Computed values

Formula	Space group	System	Theory	Result
AsCsSe3	#4	-	HSE	computed band gap 2.15 eV
Ag2BInS4	#82	-	HSE	energy of formation -0.44 eV per atom
GaO8V3	#8	-	r2SCAN+U	energy of a vacancy of O in a face 2.36 eV
MgCdSe2	P-4m2	-	r2SCAN+rVV10, without spin-orbit coupling, averaged at 300 K, over all directions	mean hole mass 0.98 mₑ
SSiTe	#24	-	r2SCAN+rVV10	density 3.74 g/cm³; energy above competing phases 47 meV/atom; cohesive energy 3.82 eV/atom
Ca3Ga4	#71	-	r²SCAN	energy of the cheapest swap of two unlike atoms 2.22 eV
Hf2Zr2O	P4/mmm	-	r²SCAN	density 9.99 g/cm³; energy above competing phases 55 meV/atom; cohesive energy 6.57 eV/atom; states at Fermi level 0.67 per eV per atom
BiSb2Te3(0001) surface	#164	-	r2SCAN+rVV10	surface energy 0.16 J/m²
V6IrSi	F4132	(210) surface	r²SCAN	surface energy 2.97 J/m²
As2NiO4	#135	-	r2SCAN+U, with faces that a learned potential relaxed and DFT didn't	formation energy of a 5 nm particle, from slabs that a learned potential relaxed and DFT didn't -1.292 eV per atom
ZrTa3C4	I4/mmm	-	r²SCAN	density 12.30 g/cm³; energy above competing phases 17 meV/atom; cohesive energy 8.28 eV/atom; states at Fermi level 0.29 per eV per atom
BaGeO5Sn(100) surface	#15	-	r²SCAN	surface energy 0.48 J/m²